First-principles data

When the reaction O-H* + Ti(OEt)4 → O-Ti(OEt)3* + EtOH (first ligand exchange) on hydroxylated α-cristobalite SiO$_2$(101) (single silanols, 4.9 OH/nm²) (1.63 nm² cell) is calculated with r²SCAN+rVV10, the calculated gap of the thin slab with its surface states (before the step) is 6.71 eV, the calculated gap of the thin slab with its surface states (at the transition state) is 4.25 eV and the calculated gap of the thin slab with its surface states (after the step, with any gaseous product gone) is 4.12 eV.